We ran HISS on a C dangling bond (backed by three Si, a C adatom over a second-layer C) near the interface of SiO2 on the polar faces of 4H-SiC (0.5 Å into the amorphous SiO2 from interface 1, the Si face, (0001), of 4H-SiC against SiO2, total charge 0, reaction: C• + H2 → C-H + H) (remark: one path at one site in one model; the released atom ends up bonded, not free; the same calculation in HSE06 missed its lab check) and found that its relative energy of the initial state (zero: separated neutral dangling bond and H₂ gas molecule) is 0.07 eV, its relative energy of the transition state (zero: separated neutral dangling bond and H₂ gas molecule) is 0.71 eV, its final-state energy on the reaction path, measured from the unreacted neutral dangling bond and isolated H₂ is -2.32 eV and its E(separated products) − E(separated reactants) is -0.17 eV.